{"formula": "porous OSG low-k dielectric (SiCOH) with Si:CH3 = 3:2 (represented by Si₂₇C₁₈O₄₅H₅₄)", "case": "reaction Si-CH3 + H2O → Si-OH + CH4 of one molecule with one Si-CH3 bond, for one representative 1.84 Å Si–C bond, attacked Si coordinated by 3 O and 1 C, leaving C by 3 H and 1 Si, at 110°, 111° and 111° to the breaking bond", "xc": "PBE0-D3(BJ) on r²SCAN+rVV10 geometries", "remark": "the glass is a bond-switching model", "calculated gap of the cell at Γ (before the molecule comes) [eV]": 7.70, "calculated gap of the cell at Γ (with the molecule beside it, before it reacts) [eV]": 7.60, "calculated gap of the cell at Γ (at the transition state) [eV]": 7.30, "calculated gap of the cell at Γ (in the product) [eV]": 7.73}
{"formula": "gaseous WCl4S in the saturated vapor over solid W4Cl16S4", "case": "P21/c molecular crystal with 2 formula units in the primitive unit cell", "xc": "r²SCAN-D4//rev-vdW-DF2", "remark": "the same calculation in rev-vdW-DF2 missed its lab check on differences between like compounds; melting and decomposition are ignored", "mole fraction (at the temperature where the vapor pressure is 1 Torr)": 1}
{"formula": "(2×1)-reconstructed Si(100) surface with one Si–OH and one Si–H per dimer, all Si–OH on the same side of the row", "case": "Mo atom (in ClMoO2; bonded to 2 O and Cl, and to O of the surface) of the adsorbed product of the step O-H* + MoO2Cl2 → O-MoO2Cl* + HCl, surface coverage 0.85 nm⁻²", "xc": "r²SCAN on r²SCAN+rVV10 geometries", "remark": "the product may have lower forms", "Bader charge of Mo (ground state) [e]": 2.55}
{"formula": "(110) surface of molybdenum with a 2×1 superstructure of oxygen in threefold hollows at half-monolayer coverage", "case": "C atom (bonded to H, 2 C and Zr; one of 5 alike) of intact adsorbed ZrCp(NMe2)3, surface coverage 0.89 nm⁻²", "xc": "PBEsol ΔSCF on r²SCAN+rVV10 geometries", "remark": "not checked against measurements; at best metastable, as a reacted form is lower; a charge-transfer final state, so the main line may lie higher", "core-level C 1s binding-energy shift (relative to C bonded to H, 2 C and Zr in gaseous ZrCp(NMe2)3, after adding the adsorbate-free surface's work function) [eV]": 0.14}
{"formula": "ZnSe", "sg": "F-43m", "case": "shear displacement of 1/2[110] across the (001) slip plane, cut between adjacent atomic planes with a spacing of 1.42 Å", "xc": "r2SCAN", "remark": "not checked against measurements", "unstable stacking fault energy (relaxed only along the normal) [mJ/m²]": 1735, "fraction of the slip at the energy's maximum (relaxed only along the normal)": 0.5, "greatest restoring stress (relaxed only along the normal) [GPa]": 14.76}
{"formula": "gaseous TiCpBr3", "case": "name: tribromo(cyclopentadienyl)titanium", "xc": "ωB97X-D3(BJ)", "largest Br-Ti-Cp angle [degrees]": 116}
{"formula": "Br_Se defect in a free-standing InSe monolayer", "xc": "r²SCAN+rVV10", "remark": "depends on the cell's size; such values missed their lab check", "transition level above valence band (0/-1) [eV]": 1.72, "transition level below conduction band (0/-1) [eV]": 0.35, "transition level relative to the vacuum level (0/-1) [eV]": -4.55}
{"formula": "non-crystalline Si₃N₄ with 4.3 surface NH₂ and 4.3 surface NH per square nanometer", "case": "reaction [C7H5O2]* + HfCl4 → Cl* + [C7H5O2]HfCl3 at a full inhibitor layer of benzoic acid (bound by PhCOOH + NH2* → C7H5O2* + NH3; 4.3 per nm²), lateral cell area 1.16 nm², under 10 Pa of gas", "xc": "transition-state theory on r²SCAN+rVV10", "remark": "not checked against measurements; a higher saddle may lie on the way; its edge-sharing tetrahedra may be unusually reactive; one patch of a glass that a learned potential made; the slab has a lower form; with estimated vibrations", "Arrhenius activation energy of the reaction from the adsorbed state (250 °C) [eV]": 2.71, "log10 of the prefactor of the reaction from the adsorbed state in s⁻¹ (250 °C)": 10.8, "log10 of the rate constant of the reaction from the adsorbed state in s⁻¹ (250 °C)": -15.3, "log10 of the reverse rate constant in s⁻¹ (250 °C)": -3.5, "log10 of the reaction probability per collision (250 °C)": -29.0}
{"formula": "α-Ga2O3", "sg": "R-3c", "case": "Ta on Ga's site", "xc": "DD-RSH-CAM", "zero phonon line (hole capture at charge +1) [eV]": 5.35, "relaxation energy (hole capture at charge +1) [eV]": 1.17, "mean phonon energy (hole capture at charge +1) [meV]": 81, "lower bound on the Huang Rhys factor (hole capture at charge +1)": 14.5, "classical barrier to nonradiative capture (hole capture at charge +1) [eV]": 3.75, "emission peak if radiative (hole capture at charge +1) [eV]": 4.18}
{"formula": "clean RuAl(110) surface", "case": "surface Ru atom (bonded to 6 Al and 4 Ru, and to C and Al of the adsorbate; 0.2 Å above the adsorbate-free surface's top heavy atom) beside reacted AlHMe2 (split into C2H6Al (on Ru) and H (on Ru)), surface coverage 1.00 nm⁻²", "xc": "RPBE ΔSCF on r²SCAN+rVV10 geometries", "remark": "its lab check passed, but had no case like this; other products may be lower", "core-level Ru 3d5/2 binding-energy shift (relative to the substrate's own line) [eV]": 0.25}
{"formula": "polar orthorhombic ZrO₂ with Ce substituting for 6.25% of the cations", "case": "ε_biax = -3%, (001) film, one Zr₃₀Ce₂O₆₄ SQS, monodomain, axes: 1 long, 3 along P (P = 0 in fluorite)", "xc": "r²SCAN+rVV10", "remark": "not checked against measurements; functionals disagree widely", "piezoelectric constant d33,f of a clamped film (along its normal) [pm/V]": -1.81}
{"formula": "amorphous In-Ga-Zn oxide (In:Ga:Zn = 3:1:2)", "case": "O atom (neighbours Ga at 1.83 Å (which has 4 O), Ga at 2.02 Å (4 O), Zn at 2.12 Å (4 O), In at 2.14 Å (5 O); 1.69 Å from the defect) at an O vacancy (charge +2; the missing O was bonded to 1 In, 1 Ga and 2 Zn; nearest metals Ga at 1.9 Å, In at 2.4 Å, Zn at 2.4 Å, Zn at 2.9 Å and Zn at 3.0 Å)", "xc": "HSE06 ΔSCF on r²SCAN geometries", "remark": "not checked against measurements; a learned potential made the glass; includes a lasting rearrangement of the glass; without the cell's charged background, about 0.2 eV higher per unit of positive charge", "core-level O 1s binding-energy shift (relative to its element's mean in the defect-free film) [eV]": 0.86}
{"formula": "amorphous HfO₂ film surface with an areal OH density of 6.7/nm²", "case": "reaction [C2H3O2]* + Ru(tmm)(CO)3 → [C2H3O2]Ru(tmm)(CO)2* + CO (Ru(tmm)(CO)3 = tricarbonyl(trimethylenemethane)ruthenium) at a full inhibitor layer of acetic acid (bound by AcOH + OH* → C2H3O2* + H2O; 6.7 per nm²), less one molecule per cell,, 1.19 nm² periodic slab model", "xc": "rev-vdW-DF2//r²SCAN+rVV10", "remark": "not checked against measurements; an unconfirmed saddle; one patch of a glass that a learned potential made", "transition-state energy (relative to the separated reactants) [eV]": 1.32, "activation barrier (from the adsorbed state) [eV]": 1.79}
{"formula": "the gas-phase dissociative electron attachment e⁻ + MoF5(NH2) → MoF5 + NH2⁻", "xc": "CCSD(T)//ωB97X-D3(BJ)", "remark": "not checked against measurements; some of this molecule's thresholds have a large triples correction", "thermochemical threshold energy at 0 K [eV]": 1.56}
{"formula": "Ge–Ge bond scission by HF₂⁻ in water for the germanium model cluster GeF₃–GeH₃", "case": "associative pathway, 3 additional explicit waters, etchant concentration 1 mol/L", "xc": "LC-ωPBE-D3(BJ)/SMD//B3LYP-D4", "remark": "this method missed its lab check; no saddle was found, so a constrained structure stands in for it", "Gibbs energy of the first transition state relative to the separated reactants (Ge-F forms, 25 °C) [kJ/mol]": 36.4}
{"formula": "decomposition step of surface-bound cyclic C(CHCH₃)CHCHCHCH to cyclic C(CHCH₂)CHCHCHCH plus adsorbed H on Ru(0001)", "xc": "harmonic transition-state theory on optB88-vdW//rev-vdW-DF2", "remark": "the same calculation in rev-vdW-DF2 missed its lab check on barriers", "log10 of the forward rate constant in s⁻¹ (200 °C)": 6.9, "log10 of the forward rate constant in s⁻¹ (300 °C)": 7.9, "log10 of the forward rate constant in s⁻¹ (400 °C)": 8.7, "log10 of the backward rate constant in s⁻¹ (300 °C, per site at unit coverages)": 4.9, "log10 of the reaction probability per collision from the gas (300 °C)": 0.0}
{"formula": "periclase (MgO)", "case": "Mg vacancy (V(Mg)), charge +1, spin 3/2, about C2v symmetry, nucleus: Mg with 6 O at 2.01 to 2.23 Å, 2.23 Å from the atom with the most spin, mean of 3 alike", "xc": "r²SCAN on HSE06 geometries", "remark": "HSE06, which gave the structure, may spread the hole too far", "quadrupole coupling eQVzz/h of ²⁵Mg [MHz]": 4.05, "net spin on the atom (in its Voronoi cell) [electrons]": 0.005}
{"formula": "Al₃Sc", "sg": "Pm-3m", "case": "Cᵢ diffusion", "xc": "r²SCAN + harmonic transition-state theory", "remark": "not checked against measurements", "log10 of the diffusivity in m²/s (100 °C)": -31.8, "log10 of the diffusivity in m²/s (400 °C)": -20.1, "log10 of the diffusivity in m²/s (800 °C)": -14.6, "activation energy of diffusion (Arrhenius slope at 400 °C) [eV]": 1.95, "log10 of the diffusion prefactor D0 in m²/s (400 °C)": -5.4}
{"formula": "clean Cu(111)", "case": "F atom (bonded to C; one of 4 alike) of intact adsorbed C2F4, surface coverage 1.14 nm⁻²", "xc": "r²SCAN on r²SCAN+rVV10 geometries", "Bader charge of F (ground state) [e]": -0.66, "Bader charge of F (with the core hole, counting its charge) [e]": 0.03, "adsorbate's gain of Bader electrons with the core hole (which overstates the charge transfer)": 0.64, "range of the initial-state F 1s shifts over the like atoms (highest less lowest) [eV]": 0.30}
{"formula": "Si-H cleavage reaction between the F⁻ anion and silicon in aqueous media (cluster model: Si(SiH₃)₂(OH)-H)", "case": "associative pathway, 3 additional explicit waters, etchant concentration 1 mol/L", "xc": "DLPNO-CCSD(T)/CBS//B3LYP-D4 plus ωB97M-V/SMD solvation", "remark": "this method missed its lab check", "Gibbs energy of the reactant complex relative to the separated reactants (25 °C) [kJ/mol]": 23.9, "Gibbs energy of the first transition state relative to the separated reactants (Si-F forms, 25 °C) [kJ/mol]": 50.7, "Gibbs energy of the intermediate relative to the separated reactants (adduct, 25 °C) [kJ/mol]": 39.9, "Gibbs energy of the second transition state relative to the separated reactants (Si-H breaks and 2 H transfers, 25 °C) [kJ/mol]": 94.1, "Gibbs energy of the product complex relative to the separated reactants (25 °C) [kJ/mol]": -40.0}
{"formula": "a-InGaZnO₄ model prepared by cooling at 270 K/ps", "case": "In atom (bonded to 5 O; to 6 O without the defect; 2.62 Å from the defect) at an O vacancy (charge +2; the missing O was bonded to 1 In, 1 Ga and 1 Zn; nearest metals In at 2.6 Å, Zn at 2.7 Å, Zn at 2.8 Å, Ga at 2.9 Å and In at 3.1 Å)", "xc": "HSE06 on r²SCAN geometries", "remark": "such values missed their lab check, which had only other elements; a learned potential made the glass; includes a lasting rearrangement of the glass", "quadrupole coupling C_Q of ¹¹⁵In [MHz]": 321}
{"formula": "O-deficient site (V_O) with 2 H added, close to the a-Al₂O₃/a-InGa₃Zn₂O₈ interface", "case": "depth in a-InGa₃Zn₂O₈ = 4.9 Å, relative to interface 1", "xc": "HSE06", "remark": "one site in one model; shallow levels aren't counted; the passivant doesn't stay bonded at the defect; a nearby site is lower; a lower state of another sort isn't counted; includes a wider rearrangement of the stack", "stable charge with the Fermi level at the VBM of amorphous InGa3Zn2O8 [e]": 4, "stable charge with the Fermi level at the CBM of amorphous InGa3Zn2O8 [e]": 2}
{"formula": "gas-phase reaction Ta(NtBu)Et3 → Ta(NtBu)HEt2 + C2H4", "xc": "CCSD(T)//PBE0-D3(BJ)", "remark": "not checked against measurements", "reaction enthalpy at 298 K [kJ/mol]": 117.5}
{"formula": "α-cristobalite SiO₂(101) with a single-silanol surface concentration of 4.9 × 10¹⁴ cm⁻²", "case": "reaction O-AlCl2* + OH → O-AlCl(OH)* + Cl (ligand's substitution by a radical; following O-H* + AlCl3 → O-AlCl2* + HCl; the grafted Al is bonded to one O and one OH of the surface), computational cell spanning 1.63 nm^2", "xc": "r²SCAN+rVV10", "highest occupied level of the slab (after the step, with any gaseous product gone, relative to vacuum) [eV]": -8.04, "lowest unoccupied level of the slab (after the step, with any gaseous product gone, relative to vacuum) [eV]": -1.66, "change in the cell's outward dipole (after the step, with any gaseous product gone, from the surface before the step) [e Å]": 0.31}
{"formula": "clean GaAs(110) surface", "case": "C atom (in C2H6N; bonded to 3 H and N; one of 2 alike) of the adsorbed product of the step Hf(NMe2)4 → Hf(NMe2)3* + NMe2*, surface coverage 0.74 nm⁻²", "xc": "r²SCAN+rVV10", "remark": "the product may have lower forms", "shortest bond length C-H [Å]": 1.09, "longest bond length C-H [Å]": 1.11, "bond length C-N [Å]": 1.44, "height above the adsorbate-free surface's top heavy atom [Å]": 2.4}
{"formula": "fluorite-type ScH₂", "sg": "Fm-3m", "xc": "optB88-vdW//rev-vdW-DF2", "remark": "not checked against measurements", "harmonic enthalpy of formation at 298 K (from solid Sc and H2 gas at 1 bar) [eV/atom]": -0.725}
{"formula": "clean W(110)", "case": "HfCl4 adsorbed on a full inhibitor layer of N,N-dimethylaniline (bound by PhNMe2 → C8H10N* + ½ H2; 2.0 per nm²), less one molecule per cell,, 1.48 nm² periodic slab model", "xc": "r²SCAN+rVV10", "shortest distance from the molecule's Cl to the surface's W [Å]": 2.62, "shortest distance from the molecule's Hf to the surface's W [Å]": 2.62, "height of the precursor's Hf above the undisturbed layer's top heavy atom [Å]": -0.9, "net Bader charge of the adsorbed molecule [e]": -0.90}
{"formula": "Langmuir–Hinshelwood step RhCl(PF₃)₂* + AlH₂* → Rh(PF₃)₂* + AlH₂Cl* on Rh(111)", "xc": "r²SCAN+rVV10//rev-vdW-DF2", "remark": "this method puts whole depositions too far uphill; a bond is so stretched that an adsorbate may be little more than its pieces; the slab's lower magnetic state isn't used", "reaction energy (each species adsorbed separately) [eV]": -0.63}
{"formula": "diamond-cubic Ge", "sg": "Fd-3m", "case": "interstitial H, in the lowest form on its migration path", "xc": "PBEsol", "remark": "the same calculation in r2SCAN missed its lab check", "relaxation volume (charge -1, Fermi level at the valence band top) [Å³]": 3.6, "relaxation volume (charge -1, Fermi level at the conduction band bottom) [Å³]": -3.4}
{"formula": "antipolar orthorhombic (Pbca) Hf0.5Zr0.5O2 with Al on 6.25% of the cation sites, Si on 3.12% of the cation sites and compensating vacancies on 1.56% of the O sites", "case": "stress-free, one quasi-random Zr15Hf14Al2SiO63 cell", "xc": "r²SCAN+rVV10", "effective coordination number of Al": 5.7, "mean bond length of Al [Å]": 1.963, "effective coordination number of Hf": 6.6, "mean bond length of Hf [Å]": 2.123, "effective coordination number of Zr": 6.7, "mean bond length of Zr [Å]": 2.141}
{"formula": "wurtzite GaN", "sg": "P6₃mc", "case": "N on the Ga site (N(Ga)), charge -1, spin 1/2, about Cs symmetry, nucleus: Ga with 4 N at 1.92 to 1.99 Å, 2.75 Å from the atom with the most spin, mean of 2 alike", "xc": "DD-PBE0 on HSE06 geometries", "quadrupole coupling eQVzz/h of ⁶⁹Ga [MHz]": 15.4, "net spin on the atom (in its Voronoi cell) [electrons]": 0.024}
{"formula": "rearranged, fluorinated (-111) surface of monoclinic ZrO₂ with fluorine on it, after exchange of 3.0 oxygen atoms per square nanometer for 2 F each", "case": "in-plane supercell area: 1.33 nm2", "xc": "r²SCAN+rVV10", "remark": "a rebuilt layer, which a real surface needn't reach", "mean Bader charge before the modification (lifted surface Zr bonded to 3 F of the added atoms) [e]": 2.78, "mean Bader charge after the modification (lifted surface Zr bonded to 3 F of the added atoms) [e]": 2.88, "mean length of the intact back bonds to F before the modification (lifted surface Zr bonded to 3 F of the added atoms) [Å]": 2.151, "mean length of the intact back bonds to F after the modification (lifted surface Zr bonded to 3 F of the added atoms) [Å]": 2.118}